| crystal | symmetry | case | method | density of states N(E) averaged over approximately E_F ± 0.2 eV [states/eV per atom] | average electron speed at the Fermi level [10⁵ m/s] |
|---|---|---|---|---|---|
| Ta2VMn | P2/m | +2% biaxial strain in the (001) plane, other dimensions held | SCAN | 0.966 | 3.735 |